Formula	Case	Method	Remark	Transition-state energy relative to that on the clean surface, both referenced to the gas phase [eV]
the reaction HCOOH* → HCOO* + H* on Mo(110) precovered with 2.3 acac per nm²	1.75 nm² cell, acac: acetylacetonate	r²SCAN+rVV10//rev-vdW-DF2	the same calculation in rev-vdW-DF2 missed its lab check on clean surfaces' barriers; the layer has a lower arrangement that the search missed; the clean surface's cell may differ in width	0.06